Simulation summary

With DD-r²SCAN, we obtain for C on Ge's site next to interstitial H in diamond-cubic Ge (Fd-3m) (net spin 1 μB at charge 0 and 0 μB at charge -1, in a metastable form at charge -1) an acceptor ionization energy (0/−) of 0.54 eV and a trap depth E_c − E_t (0/−) of 0.16 eV.

Calculations on the gas-phase bond fission of VOBr yielding VBr + O with ωB97M-V//ωB97X-D3(BJ) (remark: not checked against measurements; unsure, as CCSD(T) disagrees) yield a 0 K bond dissociation energy of 6.29 eV.

Calculations on dissociative electron capture by gaseous Ru(C4H6)(CO) to form the Ru(C4H6)⁻ anion and neutral CO (ligand: butadiene) with CCSD(T)//ωB97X-D3(BJ) (remark: not checked against measurements; some of this molecule's thresholds have a large triples correction) yield a thermochemical threshold at 0 K of 1.76 eV.

Calculations on Si-terminated TiSi(210) (unit cell with b < c < a) with an adsorbed layer of C6H6 (supercell area of 0.97 nm²) with RPBE//rev-vdW-DF2 (remark: not checked against measurements) yield a mean adsorption energy per adsorbate at 1.0 per nm² (negative values mean binding) of 0.21 eV, a mean adsorption energy per adsorbate at 2.1 per nm² (negative values mean binding) of 0.27 eV, a mean adsorption energy per adsorbate at 3.1 per nm² (negative values mean binding) of 0.30 eV and a mean adsorption energy per adsorbate at 4.1 per nm² (negative values mean binding) of 0.32 eV.